First-principles data

Compound & Symmetry & System & Method & Energy relative to the unstrained cell [meV/atom] & Mean in-plane stress, positive in tension [GPa] \\
\hline
21H-SiC & No. 156 & -2% biaxial strain parallel to (0001) & r2SCAN+D3(BJ) & 16.95 & -13.79 \\